Calculated properties

When the reaction [C4H9N]H* + Hf(NMe2)4 → [C4H9N]Hf(NMe2)3* + HNMe2 (Hf(NMe2)4 = tetrakis(dimethylamido)hafnium) at a full inhibitor layer of butylamine (bound by BuNH2 + OH* → C4H10N* + H2O; 4.2 per nm²) on a-HfO2 with a surface OH coverage of 6.7 per nm² (1.19 nm² cell, gas at 10 Pa) is calculated with transition-state theory on r²SCAN+rVV10 (remark: not checked against measurements; one patch of a glass that a learned potential made; with estimated vibrations), the log10 of net reaction events per site per second at 150 °C, disregarding competing reactions is -27.8, the log10 of net reaction events per site per second at 250 °C, disregarding competing reactions is -24.0 and the log10 of net reaction events per site per second at 350 °C, disregarding competing reactions is -21.4.

We ran PBE0-D3(BJ)//ωB97X-D3(BJ) on the gas-phase dissociative electron attachment e⁻ + TiOF2 → TiF2⁻ + O (remark: not checked against measurements) and found that its thermochemical threshold at 0 K is 5.64 eV.

We ran ωB97M-V/SMD//B3LYP-D4 on the first transition state in the aqueous oxidation of the Ge-Ge bond of GeH(GeH3)F-GeH3 (a cluster model of germanium) by peracetic acid (3 further explicit waters, etchant at 1 mol/L, multistep oxidation; at this point: Ge-O forms and 2 H transfers) and found that its Ge–Ge(leaving group) Wiberg bond index is 0.96, its IAO partial charge of the central Ge is 0.61 e, its net atomic charge of the leaving Ge from IAO population analysis is 0.26 e and its Wiberg bond order of the Ge–O bond being formed is 0.26.

When a freestanding (111) thin film (t = 1.83 nm) of wolfram in Im-3m (20 atomic layers) is calculated with RPBE on rescaled r²SCAN geometries, the electronic density of states at the Fermi energy, N(E_F) is 0.456 states/(eV atom).

We ran r²SCAN+rVV10 on ZrO2 in the antipolar Pbca structure with a cation-site Ge doping level of 9.38% (stress-free, one quasi-random Zr29Ge3O64 cell) and found that its average Bader charge of Ge is 2.49 e, its average Bader charge of Zr is 2.69 e and its average Bader charge of O is -1.34 e.

We ran r²SCAN+rVV10 on single Au atom on freestanding monolayer 1H-MoSe2 with one Mo and its six coordinating Se atoms removed (remark: not checked against measurements; the empty opening is metastable; the atom falls into the opening, which then holds it; leaving the opening costs more) and found that its E_b for penetration through the sheet, from the landing site is 0.00 eV.

We ran transition-state theory on r²SCAN+rVV10 on (2,4-dimethylpentadienyl)(ethylcyclopentadienyl)ruthenium adsorbed on a full inhibitor layer of (dimethylamino)trimethylsilane (bound by SiMe3(NMe2) + H* → SiC3H9* + C2H7N; 2.8 per nm²), less one molecule per cell, on amorphous SiO2 with 4.1 OH per nm² (1.45 nm² cell, gas at 10 Pa) (remark: not checked against measurements; one patch of a glass that a learned potential made; the slab has a lower form; with estimated vibrations) and found that its log10 of the equilibrium site occupancy (fraction of sites) by the intact molecule at 250 °C, neglecting reactions is -8.4.

We ran r²SCAN-D4//ωB97X-D3(BJ) on the gas-phase dissociative ionization e⁻ + GeHMeCl → GeHCl⁺ + CH3 + 2 e⁻ (remark: not checked against measurements) and found that its thermochemical threshold at 0 K is 11.01 eV.

When an O vacancy near the interface of amorphous HfO2 on monolayer WS2 (2.1 Å into the amorphous HfO2 from interface 1, at a site bonded to 3 Hf, Fermi level at the VBM of monolayer WS2, against O2 molecules) is calculated with r²SCAN+rVV10 (remark: one site in one model; a lower structure may be missing; not checked against measurements), the E_f (q = +2) is 1.34 eV.

We ran DFT (r2SCAN) on an O atom (neighbours Ga at 1.80 Å (which has 3 O), Ga at 1.82 Å (4 O), Zn at 2.08 Å (5 O); 3.03 Å from the defect) at an O vacancy (charge +1; the missing O was bonded to 2 Ga and 1 Zn; nearest metals Ga at 1.9 Å, Ga at 1.9 Å, Zn at 2.6 Å, Ga at 3.1 Å and Ga at 3.3 Å) in amorphous oxide of Ga and Zn in the atomic ratio 5:1 (remark: a learned potential made the glass; this form is never the stable one in HSE06) and found that its s-channel spin population in the atom's projector augmented-wave sphere is 0.002 electrons and its p-electron spin moment of the atom within its PAW sphere is 0.063 electrons.

We ran hybrid DFT (HSE06) on the Vac_In defect in CuAu-type In0.5Ga0.5As (an ordered alloy, in its lowest form at each charge) (remark: not checked against measurements) and found that its ΔE^f (q = 0, hydrostatic, ΔV/V_0 = -1.5%) is -121 meV, its ΔE^f (q = 0, hydrostatic, ΔV/V_0 = +1.5%) is 89 meV, its formation enthalpy change of the defect in charge state 0 with +2% equibiaxial strain in the (001) plane is 217 meV, its strain-induced shift in formation energy for the lowest-energy defect orientation, uniaxial stress along tetragonal [100], -1% strain, q = 0 is -84 meV and its strain-induced shift in formation energy for the lowest-energy defect orientation, uniaxial stress along tetragonal [100], +1% strain, q = 0 is 56 meV.

We ran PBEsol on rescaled r²SCAN geometries on an unsupported nanowire of diameter 0.64 nm with its axis along [100], made of nickel monosilicide in Pnma (14 atoms per repeat, as Ni7Si7, 300 K, current along the wire) (remark: not checked against measurements; partly reconstructed from the ideal cut; functionals differ widely on its moments) and found that its ballistic conductance for a Fermi level shift of -0.2 eV is 1.23 G₀, its ballistic conductance for a Fermi level shift of -0.1 eV is 1.27 G₀, its ballistic conductance for a Fermi level shift of +0.1 eV is 1.05 G₀ and its ballistic conductance for a Fermi level shift of +0.2 eV is 1.00 G₀.

When an O atom (in ClMoO2; bonded to Mo, and to Rh of the surface; one of 2 alike) of the adsorbed product of the step MoO2Cl2 → MoO2Cl* + Cl* on bare Rh(111) (coverage 1.01 per nm²) is calculated with r²SCAN ΔSCF on r²SCAN+rVV10 geometries (remark: its lab check passed, but had no case like this; the product may have lower forms), the E_B(O 1s) (E_F = 0, calibrated to one experimental line) is 529.90 eV.

When the Mg_Ti defect in cubic strontium titanium trioxide (with the pure elements as reservoirs) is calculated with rev-vdW-DF2 with HSE06 band edges (remark: not checked against measurements), the formation energy (E_F = E_g/2) is 3.73 eV and the most stable charge state with the Fermi level at midgap is -2 e.

When the gas-phase electron-impact dissociative ionization e + C4H2 → CHCC⁺ + CH + 2e (parent molecule: butadiyne) is calculated with CCSD(T)//ωB97X-D3(BJ), the thermochemical threshold at 0 K is 17.77 eV.

We ran r²SCAN with half a core hole on an O atom (neighbours Zn at 1.87 Å (which has 4 O), Zn at 1.96 Å (4 O), In at 2.03 Å (5 O)) in amorphous oxide of In and Zn in the atomic ratio 1:3 (defect-free, quenched sample 3, 1 eV broadening, energy scale calibrated to ZnO's measured peak) (remark: not checked against measurements; a learned potential made the glass) and found that its X-ray absorption cross-section σ at O K-edge peak 1 of 4 is 0.77 Mb, its maximum cross-section σ_max of O K-edge absorption peak 2 of 4 is 0.87 Mb, its peak absorption cross section σ_peak at the oxygen K edge (3rd peak out of 4) is 0.66 Mb and its σ_peak (O K-edge, peak 4 of 4) is 0.58 Mb.

When the decomposition of surface-bound NHNH to surface-bound NHN and hydrogen adatom on Ni(111) is calculated with harmonic transition-state theory on optB88-vdW//rev-vdW-DF2 (remark: the same calculation in rev-vdW-DF2 missed its lab check on barriers), the log10 k_fwd (s⁻¹) at 200 °C is 4.0, the log10 k_fwd (s⁻¹) at 300 °C is 5.7, the log10 k_fwd (s⁻¹) at 400 °C is 6.9, the log10(k_rev/s⁻¹) at 300 °C, per site at unit coverages is 2.0 and the log10 of the reactive sticking probability at 300 °C is 0.0.

We ran DFT (r2SCAN) on an O atom (bonded to 3 Ga; 3.63 Å from the defect) at an O vacancy holding two H (charge 0; as two H on metals; the missing O was bonded to 1 Ga and 3 Zn; nearest metals Zn at 1.7 Å, Zn at 1.9 Å, Zn at 1.9 Å, Ga at 2.4 Å and In at 3.5 Å) in amorphous multicomponent oxide with In, Ga and Zn cations in a mole ratio of 1:2:1 (remark: not checked against measurements; a learned potential made the glass; includes a lasting rearrangement of the glass; with the core hole its sign may differ) and found that its O 1s XPS binding energy shift (initial-state approximation) referenced to the mean of all O sites in the defect-free film is 0.65 eV and its initial-state ΔBE(O 1s) vs. the same atom without the defect is 0.11 eV.

We ran LAK + a wind-force scattering model on the jump of one solute Nb atom into a neighboring Ta vacancy in Ta in Im-3m (2.86 Å jump with fractional vector 0.5, 0.5, 0.5) (remark: the same calculation in r2SCAN missed its lab check; its sign is often wrong in transition metals) and found that its K (= Z*_w·ρ, j ∥ jump direction, negative along the electron flow) is 96 micro-ohm cm.

We ran DFT (PBEsol) on wurtzite GaN with 8.33% Ca and 8.33% Ti on the cation sublattice ((0001) film at -2% biaxial strain, one quasi-random Ga40Ca4Ti4N48 cell) (remark: not checked against measurements) and found that its lattice parameter a is 3.178 Å and its unit-cell dimension along the c axis is 5.284 Å.

We ran PBE0-D3(BJ) on the gas-phase reaction SiCpMe3 → SiMe3 + Cp and found that its shortest Si-C distance to the leaving group in the reactant geometry is 1.923 Å, its largest Si-C separation between the centre and the leaving ligand in the reactant is 3.583 Å, its total WMBO to the leaving ligand is 0.86, its relaxed stretching force constant of the bond being broken is 218 N/m, its QTAIM charge of the leaving ligand in the reactant is -0.71 e and its vertical bond dissociation energy, electronic energy only is 376 kJ mol⁻¹.

When RuO4 adsorbed on amorphous Ta2O5 with 4.7 OH per nm² (1.27 nm² cell) is calculated with transition-state theory on HSE06-D3(BJ)//r²SCAN+rVV10 (remark: not checked against measurements; one patch of a glass that a learned potential made; the slab has a lower form), the Arrhenius activation energy of molecular desorption at 250 °C is 0.73 eV, the lg(k_des/s⁻¹), molecular desorption, T = 150 °C is 7.0, the lg(k_des/s⁻¹), molecular desorption, T = 250 °C is 8.7, the lg(k_des/s⁻¹), molecular desorption, T = 350 °C is 9.8 and the lg(k_des/s⁻¹), molecular desorption, T = 450 °C is 10.6.

We ran PBE0-D3(BJ)//ωB97X-D3(BJ) on the gas-phase dissociative ionization e⁻ + CuCl(vtms) → Cu(vtms) + Cl⁺ + 2 e⁻ (vtms: vinyltrimethylsilane) (remark: not checked against measurements) and found that its thermochemical threshold at 0 K is 18.07 eV.

When a pair of neutral V and Os atoms in vacuum (lowest electronic state found, relative to the separate atoms) is calculated with scalar-relativistic CCSD(T) (remark: not checked against measurements; lacks spin-orbit coupling, which matters here), the two-body interaction energy at 1.6 Å separation is -0.834 eV.

When Co_6/GaN(10-10) (clean surface) (lowest form found, unreacted with the surface) is calculated with HSE06+D3(BJ)//r²SCAN+rVV10 (remark: the same calculation in r2SCAN+rVV10 missed its lab check; the program warned about an electronic state), the E_b/n relative to isolated adatoms (positive = attractive) is 0.43 eV, the binding energy per atom relative to free atoms (positive = bound) is 2.81 eV and the fragmentation energy into adsorbed clusters of 4 and 2 atoms is 1.22 eV.

When the aqueous cleavage of the Si-N bond of SiH-NH at a corner of the cage Si4(NH)6, whose other corners bear H (a cluster model of silicon nitride) by water (3 further explicit waters, in pure water, an alternative to the lowest path found, direct path with no adduct) is calculated with PBE0-D3(BJ)/SMD//B3LYP-D4 (remark: this method missed its lab check; ωB97M-V's Si-N barriers are far below those from measured etch rates), the ΔG‡ at 25 °C (maximum rise in G from the reactants or any prior minimum) is 71.4 kJ mol⁻¹.

We ran ωB97X-D3(BJ) on the transition state of the gas-phase abstraction Ta((CH3)3CN)(N(CH3)2)3 + H → Ta((CH3)3CN)(CH3NCH2)(N(CH3)2)2 + H2 (doublet path) and found that its absolute value of the imaginary frequency is 1140 cm⁻¹, its Σq_Hirshfeld (atoms of reactant 1) is 0.07 e and its total spin population on the atoms of the first reactant is 0.49.

When CH3CH* → CH3C* + H* on the Si-terminated C54-TiSi2(111) surface is calculated with rev-vdW-DF2 (remark: this method missed its lab check), the E_a from the adsorbed reactant is 0.59 eV.

When an O atom (bonded to 1 In, 1 Ga and 2 Zn; 3.47 Å from the defect) at an O vacancy (charge 0; the missing O was bonded to 1 In, 1 Ga and 2 Zn; nearest metals Zn at 1.7 Å, Zn at 1.7 Å, Ga at 1.7 Å, In at 2.4 Å and In at 3.4 Å) in amorphous InGaZnO4 quenched at 270 K/ps is calculated with HSE06 on r²SCAN geometries (remark: such values missed their lab check; a learned potential made the glass; includes a lasting rearrangement of the glass), the ¹⁷O quadrupole coupling C_Q (eQV_zz/h) is -3.60 MHz.

We ran PBEsol on rescaled r²SCAN geometries on an additional F atom in a-Mo2C (in one cell, at the most stable site, with nearby atoms Mo 2.11, Mo 2.12, Mo 2.19, Mo 2.26 Å away, without zero-point energy) (remark: not checked against measurements; a learned potential made the glass) and found that its solution energy per atom at the most stable site relative to F2 gas is -1.79 eV.

When an unsaturated Ga bond with As_2O back-bonds near the interface of Al2O3 on cation-terminated In0.5Ga0.5As(001) (0.5 Å into the In0.5Ga0.5As from interface 2, the lower cation-terminated (001) face of In0.5Ga0.5As against Al2O3, total charge 0, reaction: Ga• + HCl → Ga-Cl + H) is calculated with hybrid DFT (HSE06) (remark: one path at one site in one model; the dangling bond's spin starts on another atom; the released atom ends up bonded, not free; the products have a lower arrangement; not checked against measurements), the final-state energy, E_FS, with the bare neutral dangling bond and HCl in the gas phase as the energy zero is -0.80 eV.

We ran r²SCAN+rVV10 on Ta in place of Hf paired with N in place of O at the 180° domain wall on (010) in polar orthorhombic (Pca21) Hf0.5Zr0.5O2 (with the tetragonal pattern reversed and the polar layers in register, which is locally Pbca, cations ordered in planes that alternate along c, charge 0, defect at (0, 0, 0) and (0.25, -0.25, 0.25) of the non-polar parent's cell, 3-fold O site, one defect per 53 Å² of wall) and found that its d_min(N) in the preferred domain is 1.92 Å and its Q_B(N), lower-energy domain is -1.60 e.